| Compound | Space group | Case | Functional | Remark | Result |
|---|---|---|---|---|---|
| Ba3SrNi2O8 | Amm2 | - | PET-OMat-S (machine-learned potential) | - | GH 40.73 GPa; polycrystalline Young's modulus (Hill) 105.2 GPa; maximum zone-centre vibrational frequency of the computational cell 433.7 cm⁻¹; mixing enthalpy with respect to I4/mmm Ba2NiO4 and I4/mmm Sr2NiO4 9.559 meV atom⁻¹; polycrystalline Poisson's ratio ν (Hill average) 0.291; longitudinal wave velocity of the polycrystalline aggregate 4.849 km s⁻¹ |
| Mo2S3Te | P2/m | sheet, 1 layer | HSE06+D3 | doubtful | VBM depth below vacuum 6.5 eV |
| β-H3RbSi | - | neutral native rubidium interstitial, 30-atom simulation cell, with respect to the elemental phases | PBEsol+D3(BJ) | doubtful: it includes the strain energy of another functional's geometry | energy of formation 0.9 eV |
| Mo4CoNi3Ge4 | Pm | - | DFT (PBEsol) | - | average DOS within approximately ±0.4 eV of the Fermi level 0.802 states/eV per atom; mixing enthalpy with respect to Pnma MoCoGe and Pnma MoNiGe 3.353 meV atom⁻¹ |
| AgAu3In5 | No. 119 | - | DFT (PBEsol) | - | bulk modulus 78 GPa |
| CrAsSe | Pca21 | - | DFT (PBEsol) | - | a 6.019 angstrom; cell parameter along the b axis 6.041 angstrom; cell length c 6.013 angstrom |
| Hf2InNb2 | No. 139 | substitutional zinc on the indium site, 1 in every 5 substituted | r2SCAN meta-GGA | - | average DOS within approximately ±0.4 eV of the Fermi level 0.851 states/eV per atom |
| AuOP2Y2 | No. 12 | substitutional chlorine on the oxygen site, 1 in every 6 substituted | HSE12 | - | average DOS within approximately ±0.4 eV of the Fermi level 0.129 states/eV per atom |
| ordered Sr0.5Ca0.5CrO4 | No. 119 | - | SG4 | - | mean electronic dielectric constant ε∞ 3.377; n_avg (long-wavelength limit, mean over directions) 1.838; optical birefringence (extraordinary minus ordinary) 0.122 |
| B2Pt6Y | No. 191 | - | SCAN+rVV10 | - | average DOS within approximately ±0.4 eV of the Fermi level 0.298 states/eV per atom |
| Bi2MgSr2 | No. 36 | - | DFT-LDA | doubtful: it includes the strain energy of another functional's geometry | formation enthalpy -0.8 eV per atom |
| Ga7P6As | R3 | Sn substituting for Ga (site 3 of 3), 1 in 14 | PET-OMAD-S (machine-learned potential) | - | ΔE_sub 0.8 eV |
| IrMg6Pd2 | No. 164 | - | r2SCAN meta-GGA | - | a 4.558 angstrom; cell length c 8.568 angstrom |
| S3Sc2 | No. 70 | substitutional bismuth on the sulfur site (site 1 of 2), 1 in every 24 substituted | DFT (PBEsol) | - | ΔE_sub 3.7 eV |
| AgF5Zn2 | No. 63 | - | HSE06 hybrid DFT | - | calculated band gap 3.5 eV |
| In3S6Sb | No. 11 | (010) surface plane, 5.8 Å slab | HSE06 hybrid DFT | - | VBM depth below vacuum 6.2 eV |